{"compound": "Ir in place of one Rh atom in the top plane of the stepped Rh(211) surface", "method": "BEEF-vdW on rescaled rev-vdW-DF2 geometries", "remark": "the same calculation in rev-vdW-DF2 missed its lab check on pure metals", "substitutional formation energy E_form (Ir supplied by solid iridium, Rh removed to solid rhodium) [eV]": 0.30, "ΔE_seg (this site minus the equivalent site at 4.5 Å depth) [eV]": 0.36}
{"compound": "silicon in place of an zirconium atom in amorphous ZrB₂", "system": "average over sites", "method": "RPBE on r2SCAN geometries", "remark": "not checked against measurements; a learned potential made the glass", "substitution energy relative to bulk Si and bulk Zr [eV]": 2.79}
{"compound": "Pd_Ti defect at a depth of 4.5 Å in Si-terminated C49-TiSi₂(021)", "system": "a shortest, c intermediate, b longest axis", "method": "BEEF-vdW on rescaled rev-vdW-DF2 geometries", "remark": "the same calculation in rev-vdW-DF2 missed its lab check on pure metals; the real surface would probably be partly covered by its own adatoms", "substitutional formation energy E_form (Pd supplied by solid palladium, Ti removed to solid titanium) [eV]": 2.54}
{"compound": "Y on Ta's site in amorphous Ta50N32O18", "system": "mean over sites", "method": "RPBE on r2SCAN geometries", "remark": "not checked against measurements; a learned potential made the glass", "substitution energy relative to bulk Y and bulk Ta [eV]": -0.18}
{"compound": "In in place of one Ti atom 4.2 Å below the TiN(100) surface", "method": "RPBE on rescaled rev-vdW-DF2 geometries", "remark": "the same calculation in rev-vdW-DF2 missed its lab check on pure metals", "E_form(In_Ti) with respect to InH₃(g) − 3/2 H₂(g) and solid Ti [eV]": 4.28}
{"compound": "NiSi(111) slab with one Zr atom substituted at the Si site 0.3 Å below its Ni/Si-terminated surface", "system": "unit cell with b < a < c", "method": "RPBE on rescaled rev-vdW-DF2 geometries", "remark": "the same calculation in rev-vdW-DF2 missed its lab check on pure metals", "substitutional formation energy E_form (Zr supplied by solid zirconium, Si removed to solid silicon) [eV]": -0.46, "ΔE_seg (this site minus the equivalent site at 4.9 Å depth) [eV]": -1.04}
{"compound": "one Sc-for-Si substitution 5.6 Å deep in ZrSi₂(021) with Si termination", "system": "b > a > c, Sc off-site after relaxation", "method": "r2SCAN+rVV10 on rescaled rev-vdW-DF2 geometries", "remark": "the same calculation in rev-vdW-DF2 missed its lab check on pure metals", "substitutional formation energy E_form (Sc supplied by solid scandium, Si removed to solid silicon) [eV]": 1.22}
{"compound": "beryllium in place of an tungsten atom in amorphous Ta₄₀W₃₅Si₂₅", "system": "average over sites", "method": "PBEsol on r2SCAN geometries", "remark": "not checked against measurements; a learned potential made the glass; only 2 sites gave a value", "substitution energy relative to bulk Be and bulk W [eV]": 0.21}
{"compound": "Rh_Ta defect 0.8 Å beneath the Si-terminated (10-12) surface of TaSi₂", "method": "BEEF-vdW on rescaled rev-vdW-DF2 geometries", "remark": "the same calculation in rev-vdW-DF2 missed its lab check on pure metals", "substitutional formation energy E_form (Rh supplied by solid rhodium, Ta removed to solid tantalum) [eV]": -0.37, "ΔE_seg (this site minus the equivalent site at 4.2 Å depth) [eV]": -1.28}
{"compound": "Sb on Ru's site in amorphous Ru37Ta37N26", "system": "mean over sites", "method": "RPBE on r2SCAN geometries", "remark": "not checked against measurements; a learned potential made the glass; only 2 sites gave a value", "substitution energy relative to bulk Sb and bulk Ru [eV]": 0.59}
{"compound": "single Ir-for-Al substitution in the terminating Al plane of Al₃Ti(110)", "method": "RPBE on rescaled rev-vdW-DF2 geometries", "remark": "the same calculation in rev-vdW-DF2 missed its lab check on pure metals", "substitutional formation energy E_form (Ir supplied by solid iridium, Al removed to solid aluminum) [eV]": -0.25, "ΔE_seg (this site minus the equivalent site at 5.4 Å depth) [eV]": 0.22}
{"compound": "zirconium in place of an molybdenum atom in amorphous MoN", "system": "average over sites", "method": "PBEsol on r2SCAN geometries", "remark": "not checked against measurements; a learned potential made the glass; the glass settled further at some sites", "substitution energy relative to bulk Zr and bulk Mo [eV]": -1.85}
{"compound": "nickel replacing one host atom in the outermost plane of the molybdenum (100) surface", "method": "rev-vdW-DF2", "remark": "this method missed its lab check on pure metals", "formation energy of substitutional Ni with respect to elemental solid Mo and ferromagnetic bulk Ni [eV]": -0.79}
{"compound": "one hydrogen atom replacing a host atom 4.0 Å beneath the (0001) face of ferromagnetic cobalt", "system": "vacancy formation included, H at the side of the vacancy", "method": "RPBE on rescaled rev-vdW-DF2 geometries", "remark": "the same calculation in rev-vdW-DF2 missed its lab check on pure metals", "substitutional formation energy of H on the Co site relative to ½ H₂(g) and ferromagnetic bulk Co [eV]": 1.85}
{"compound": "one Hf-for-Al substitution 2.9 Å deep in NiAl(100) with Al termination", "method": "rev-vdW-DF2", "remark": "this method missed its lab check on pure metals; the clean slab may be magnetic", "substitutional formation energy E_form (Hf supplied by solid hafnium, Al removed to solid aluminum) [eV]": 0.61}
{"compound": "zinc in place of an tantalum atom in amorphous Ni₅₀Ta₅₀", "system": "average over sites", "method": "DFT (r2SCAN)", "remark": "not checked against measurements; a learned potential made the glass; only 2 sites gave a value", "substitution energy relative to bulk Zn and bulk Ta [eV]": -0.13}
{"compound": "single Ir-for-Al substitution 4.4 Å deep in the Al/Ir-terminated IrAl(110) slab", "method": "RPBE on rescaled rev-vdW-DF2 geometries", "remark": "the same calculation in rev-vdW-DF2 missed its lab check on pure metals", "substitutional formation energy E_form (Ir supplied by solid iridium, Al removed to solid aluminum) [eV]": 3.88}
{"compound": "Rh in place of one Si atom 2.6 Å below the Si/Ti-terminated Ti5Si3(0001) surface", "method": "RPBE on rescaled rev-vdW-DF2 geometries", "remark": "the same calculation in rev-vdW-DF2 missed its lab check on pure metals", "substitutional formation energy E_form (Rh supplied by solid rhodium, Si removed to solid silicon) [eV]": 0.72, "ΔE_seg (this site minus the equivalent site at 5.1 Å depth) [eV]": -0.35}
{"compound": "one Rh-for-Al substitution 1.1 Å deep in Al₃Ta(110) with Al termination", "method": "BEEF-vdW on rescaled rev-vdW-DF2 geometries", "remark": "the same calculation in rev-vdW-DF2 missed its lab check on pure metals", "substitutional formation energy E_form (Rh supplied by solid rhodium, Al removed to solid aluminum) [eV]": -0.18, "ΔE_seg (this site minus the equivalent site at 4.0 Å depth) [eV]": -0.91}
{"compound": "Nb on Ta's site in amorphous Ta40W35Si25", "system": "mean over sites", "method": "DFT (r2SCAN)", "remark": "not checked against measurements; a learned potential made the glass; only 2 sites gave a value", "substitution energy relative to bulk Nb and bulk Ta [eV]": -0.05}
{"compound": "Y on W's site in amorphous Ru46W28N26", "system": "mean over sites", "method": "RPBE on r2SCAN geometries", "remark": "not checked against measurements; a learned potential made the glass; only 2 sites gave a value", "substitution energy relative to bulk Y and bulk W [eV]": -1.22}
{"compound": "Rh in place of one Ru atom 3.0 Å below the Ru(10-10) surface", "method": "r2SCAN+rVV10 on rescaled rev-vdW-DF2 geometries", "remark": "the same calculation in rev-vdW-DF2 missed its lab check on pure metals", "substitutional formation energy E_form (Rh supplied by solid rhodium, Ru removed to solid ruthenium) [eV]": 0.04, "ΔE_seg (this site minus the equivalent site at 4.6 Å depth) [eV]": 0.10}
{"compound": "substitutional Pd at a top-layer Al site of the Al/Co-terminated CoAl(110) surface", "method": "rev-vdW-DF2", "remark": "this method missed its lab check on pure metals", "substitutional formation energy E_form (Pd supplied by solid palladium, Al removed to solid aluminum) [eV]": 1.51, "ΔE_seg (this site minus the equivalent site at 4.1 Å depth) [eV]": -0.58}
{"compound": "Al/Ru-terminated RuAl(110) with one Al atom 2.1 Å below the surface replaced by Mo", "method": "RPBE on rescaled rev-vdW-DF2 geometries", "remark": "the same calculation in rev-vdW-DF2 missed its lab check on pure metals", "substitutional formation energy E_form (Mo supplied by solid molybdenum, Al removed to solid aluminum) [eV]": 0.54, "ΔE_seg (this site minus the equivalent site at 4.2 Å depth) [eV]": -0.03}